| formula | space group | case | functional | remark | result |
|---|---|---|---|---|---|
| LaAg2Si2 | I4/mmm, No. 139 | (100) face, film 6.4 angstroms in thickness | HSEsol | doubtful: it includes the strain energy of another functional's geometry | surface formation energy 1.51 J/m² |
| L11-ordered AuCu | - | (11-20) face, film 12.7 angstroms in thickness | PBEsol+D3(BJ) | - | density of states within about 0.2 eV of the Fermi energy 0.333 states/eV per atom |